An O atom (bonded to 2 Ga and 2 Zn; 2.84 Å from the defect) at an O vacancy holding two H (charge 0; as two H on metals; the missing O was bonded to 3 Zn; nearest metals Zn at 1.6 Å, Zn at 2.1 Å, Zn at 2.3 Å, Zn at 3.1 Å and In at 3.7 Å) in amorphous InGaZnO4 cooled from the melt at 270 K/ps was studied in r2SCAN meta-GGA (remark: not checked against measurements; a learned potential made the glass; with the core hole its sign may differ), where its initial-state ΔBE(O 1s) vs. the O mean in the defect-free film equals 0.41 eV and its O 1s BE shift (initial state only, same atom, defective minus pristine) equals 0.08 eV.